Simulation summary

compound & symmetry & case & method & remark & result \\
\hline
amorphous SiO$_2$ with 4.1×10¹⁴ OH/cm² & - & reaction MoF6 → MoF5* + F* at a full inhibitor layer of ethanol (bound by EtOH + OH* → C2H5O* + H2O; 3.4 per nm²), 1.45 nm² periodic slab, gas held at 10 Pa & transition-state theory on HSE06-D3(BJ)//r²SCAN+rVV10 & not checked against measurements; one patch of a glass that a learned potential made; the product can fall back, so it assumes a further step that takes 1 s; the slab has a lower form; with estimated vibrations & log10 of the net rate per site in s⁻¹ at 250 °C, for this reaction in the absence of competing ones -13.5; log10 of the net rate per site in s⁻¹ at 400 °C, for this reaction in the absence of competing ones -13.5; log10 of the net rate per site in s⁻¹ at 550 °C, for this reaction in the absence of competing ones -13.5 \\
m-hafnium dioxide & - & Cu$_{\mathrm{Hf}}$, charge -2, spin 1/2, about C1 symmetry, nucleus: Cu with 4 O at 1.91 to 2.11 Å, part of the defect and with the most spin & PBEsol on HSE06 geometries & - & atomic spin population (Voronoi partitioning) 0.598 electrons \\
the gas-phase dissociative electron attachment e⁻ + RuF2(CO) → RuF2⁻ + CO & - & - & CCSD(T)//ωB97X-D3(BJ) & not checked against measurements & 0 K thermochemical threshold energy -1.08 eV \\
amorphous phase of HfAl$_2$O$_5$ & - & reaction Al-O + HF → Al-F + H-O of one molecule with one Al-O bond, 3-bond average, typical sites & PBE0-D3(BJ) on r²SCAN+rVV10 geometries & the same calculation in r2SCAN+rVV10 missed its lab check on reaction energies; a learned potential made the glass; the search is unsure in glasses with a metal; many such bonds gave no path; at some sites the attacked bond doesn't fully break & Δ$_r$E relative to the infinitely separated molecule and glass, negative if exoergic -0.18 eV \\
non-crystalline In-Zn oxide of metal composition In:Zn = 1:3 & - & O atom (bonded to 1 In and 4 Zn; 2.91 Å from the defect) at an O vacancy holding one H (charge -1; as H on metal; the missing O was bonded to 1 In and 3 Zn; nearest metals Zn at 2.0 Å, Zn at 2.1 Å, Zn at 2.4 Å, In at 2.5 Å and Zn at 3.1 Å) & HSE06 on r²SCAN geometries & such values missed their lab check; a learned potential made the glass; it may ionize in a larger cell; metals trap two of the electrons, and in HSE06 such forms are almost never as stable as charge +1; includes a lasting rearrangement of the glass & nuclear quadrupole coupling constant C_Q of ¹⁷O 1.83 MHz \\
C$_9$H$_8$NO⁺ cation in water & - & singlet, protonated at phenolic O and ring N; ligand, in any protonation state: 8-hydroxyquinolinate & ωB97M-V/SMD//B3LYP-D4 with 12 explicit outer waters & - & average total IAO charge on the outer-sphere water molecules 0.16 e \\
otherwise H-saturated Si(110) surface & - & band of the Ge-Cl stretch of Cl bonded to Ge (mixed with the motion of the slab's own bonds; one mode per cell) at the reacting site after the step SiH2Cl2(g) → SiH2Cl* + Cl* (at two bonded surface atoms (bare Ge and bare Ge)), A$_{cell}$ = 1.3 nm² & PBEsol & not checked against measurements; the product may have lower forms; less sure, as it couples to atoms that were held; rough, from few k-points & I$_{IR}$ per cell (in-plane, x + y) 28 km/mol \\
OSiO(a) → SiO(a) + O(a) on the Ru(10-15) facet & - & - & harmonic transition-state theory on rev-vdW-DF2 & this method missed its lab check on barriers & log10(k$_1$/s⁻¹), forward step, T = 200 °C 1.4; log10(k$_1$/s⁻¹), forward step, T = 300 °C 3.4; log10(k$_1$/s⁻¹), forward step, T = 400 °C 4.9; log10 of the backward rate constant in site⁻¹ s⁻¹ at 300 °C and unit coverages 0.6 \\
gas-phase reaction SnMe3(NEt2) → SnMe3 + NEt2 & - & - & PBE0-D3(BJ) & - & R(Sn-N_LG) in the reactant, LG = leaving group 2.054 Å; Σ(Wiberg-Mayer bond orders) to the leaving ligand 0.78; relaxed bond stiffness (inverse compliance) of the bond being cleaved 245 N/m; QTAIM charge of the leaving ligand in the reactant -0.56 e; electronic bond dissociation energy without fragment relaxation 274 kJ/mol \\
clean W(110) & - & reaction AlEt3 → AlEt2* + Et* (AlEt3 = triethylaluminium) at a full inhibitor layer of (dimethylamino)trimethylsilane (bound by SiMe3(NMe2) → SiC5H14N* + ½ H2; 2.0 per nm²), 1.48 nm² periodic slab, gas held at 10 Pa & transition-state theory on rev-vdW-DF2//r²SCAN+rVV10 & not checked against measurements; from a constrained structure, not a true saddle; the top may be a constrained point on the way into the layer; with estimated vibrations & k$_B$ T² d ln k/dT for the reaction from the adsorbed state at 250 °C 0.75 eV; log10 of the surface reaction rate constant relative to the adsorbed state, k in s⁻¹, T = 250 °C 4.8; log10 k$_r$ (reverse reaction, k$_r$ in s⁻¹) at 250 °C 1.3; log10 of the gross forward rate per site in s⁻¹ at 250 °C, not corrected for the reverse reaction -3.9 \\
clean Cu(111) & - & O atom (bonded to Mo, and to 2 Cu of the surface) of intact adsorbed MoO2Cl2, adsorption density 1.14 nm⁻² & PBEsol ΔSCF on r²SCAN+rVV10 geometries & not checked against measurements; partly dissociated, with a bond stretched by over 18%; at best metastable, as a reacted form is lower & ΔBE(O 1s) vs. O bonded to Mo in MoO$_2$Cl$_2$(g) (adsorbate-free surface work function Φ added) -3.14 eV \\
gas-phase reaction SiH2Cl2 + NH3 → SiH2Cl(NH2) + HCl & - & - & transition-state theory on CCSD(T)//PBE0-D3(BJ) & not checked against measurements; the barrier from the reactants' complex may be much higher & log10(k$_{obs}$/s⁻¹) under pseudo-first-order conditions, 100 Pa co-reactant, 200 °C -2.7; log10(k$_{obs}$/s⁻¹) under pseudo-first-order conditions, 100 Pa co-reactant, 300 °C -1.8; log10(k$_{obs}$/s⁻¹) under pseudo-first-order conditions, 100 Pa co-reactant, 400 °C -1.1 \\
nickel monosilicide (NiSi) & Pnma, orthorhombic & random distribution of nickel vacancies, c = 3.1/100 per lattice site, or 6% relative to Ni sites only, static ions, directional average & LDA + Kubo-Greenwood on PBEsol geometries & not checked against measurements & residual resistivity ρ$_0$ 30.1 micro-ohm cm; concentration-normalised residual resistivity of the defects 9.6 μΩ cm per % of sites \\
Ti$_2$AlN & P6$_3$/mmc, hexagonal & Cu$_{\mathrm{Al}}$ & r2SCAN & not checked against measurements & heat of solution of copper (references: bulk Cu and bulk Al) 1.12 eV \\
In-Ga-Zn oxide (amorphous, 4:2:3 metal atomic ratio) & - & In atom (neighbours O at 2.03, 2.16, 2.28, 2.34 and 2.38 Å; H at 1.87 Å; nearest metal In at 3.17 Å; 1.87 Å from the defect) at interstitial H (charge -1; as H on metal; nearest metals In at 1.9 Å, In at 1.9 Å, Ga at 2.8 Å, Ga at 2.9 Å and In at 3.2 Å) & LAK on r²SCAN geometries & such values missed their lab check, which had only other elements; a learned potential made the glass; usually not the lowest form at this charge; the sign means little, as η is near 1 & ¹¹⁵In C_Q -192 MHz; EFG asymmetry parameter η 0.93 \\
the gas-phase dissociation BMe2(NSi2H6)⁺ → BMe2 + NSi2H6⁺ (rearranged) & - & - & ωB97M-V//ωB97X-D3(BJ) & not checked against measurements & ΔE of dissociation at 0 K 2.62 eV \\
180° domain wall parallel to (10-10) in Al$_{0.750}$Yb$_{0.250}$N (wurtzite, P6_3mc) & - & IDB*-type inversion domain wall (zigzag), one random occupation of a 216-site cell & PBEsol on r²SCAN+rVV10 geometries & not checked against measurements & areal energy density of the domain wall 132 mJ/m²; mean barrier for uniform one-step translation of the domain wall without kinks or nuclei 370 mJ/m² \\
beta-trisilicon tetranitride & - & P$_{\mathrm{N}}$, charge-state-specific ground-state geometry & DD-r²SCAN & not checked against measurements & lowest eigenvalue of the elastic dipole tensor in charge state 0 (positive for lattice expansion) 5.9 eV; intermediate principal elastic dipole component, charge 0 (sign convention: positive = expansive) 21.3 eV; maximum eigenvalue of the elastic dipole tensor P$_{ij}$ for q = 0 (positive = expansive) 28.9 eV \\
Si$_3$Ge (P-4m2) containing 1.5×10²¹ B atoms/cm³ in place of 12.5% of the Ge atoms & - & ordered alloy supercell, periodic charge-neutral doping, pristine r2SCAN lattice constants, SOC not included & LAK on r²SCAN geometries & not checked against measurements & dopant-induced VB edge shift (host-core reference) 0.125 eV; Bloch spectral weight of the VB edge 98 %; B share of the VB edge 3.8 %; conduction-band shift ΔE$_c$ relative to the undoped crystal, aligned at the host cores 0.131 eV; remaining spectral weight at the bottom of the conduction band 83 %; B contribution to the conduction band minimum 0.9 % \\
the gas-phase reaction MoOCl4 + Si(OSiH3)3 → MoCl4 + Si(O)(OSiH3)3 & - & second reactant: a molecular model of an E′ centre, which is a threefold Si with an unpaired electron; surface modeled: silica & ωB97X-D3(BJ) & the pair has a much lower bound form, so the molecule may stay on the site instead & entropy change of the reaction at 298 K and 1 bar 20.8 J/(mol K); zero-point energy correction to the reaction enthalpy -1.0 kJ/mol \\
loss of a C atom from CCCHCHCC* to the Mo(111) surface, leaving CCHCHCC* + C* & - & - & optB88-vdW//rev-vdW-DF2 & the same calculation in rev-vdW-DF2 missed its lab check & reaction barrier measured from the adsorbed reactant 1.10 eV \\
gas-phase ion-pair formation e⁻ + HfCl(OMe) → HfCl⁺ + OCH3⁻ + e⁻ & - & - & CCSD(T)//ωB97X-D3(BJ) & not checked against measurements; the spin-orbit correction may lower a closed shell slightly too much & 0 K thermochemical threshold energy 10.98 eV \\
Ni$_2$Al$_3$ & P-3m1, trigonal & interstitial oxygen (O$_{\mathrm{i}}$) diffusion & RPBE on rescaled r²SCAN geometries & not checked against measurements; a lower path may have been missed; reaching this path from the most stable site may cost more & migration barrier for 3D diffusion without ZPE correction 3.06 eV; 3D diffusion barrier with r2SCAN zero-point correction 3.07 eV \\
an adatom of In on free-standing monolayer phosphorene & - & - & dielectric-dependent range-separated hybrid r²SCAN & depends on the cell's size; such values missed their lab check & (+/0) defect level above the top of the valence band 1.30 eV; (+/0) defect level below the bottom of the conduction band 0.85 eV; ε(+1/0) vs. vacuum -4.46 eV; (0/-) defect level above the top of the valence band 2.33 eV; (0/-) defect level below the bottom of the conduction band -0.17 eV; ε(0/-1) vs. vacuum -3.43 eV \\